Simulation summary

Formula; System; Theory; Remark; q_O (IAO, ground state) [e]
HfO2 on Si(001) with an interfacial SiO2 layer; "added O atom (bonded to 2 Si at 1.61 Å with an angle of 166°; 6.5 Å into the Si from the Si/SiO2 interface at the channel's upper face) at interstitial O (charge 0; 6.5 Å into the Si from the Si/SiO2 interface at the channel's upper face) in a stack"; HSE06; one small model of the interface; -0.92